We ran r2SCAN+rVV10 on cubic zinc-blende GaN with 12.5% of the cations substituted by Li and 25% by Hf (stress-free, one quasi-random Ga30Hf12Li6N48 cell) and found that its Bader charge of Ga (average) is 1.62 e, its Bader charge of Li (average) is 0.88 e, its Bader charge of Hf (average) is 2.30 e and its Bader charge of N (average) is -1.70 e.
We ran r2SCAN+rVV10 on wurtzite GaN alloyed with Sr and Hf at 8.33% and 8.33% of the cation sites, respectively (stress-free, one quasi-random Ga40Sr4Hf4N48 cell) and found that its Bader charge of Ga (average) is 1.64 e, its Bader charge of Sr (average) is 1.45 e, its Bader charge of Hf (average) is 2.35 e and its Bader charge of N (average) is -1.68 e.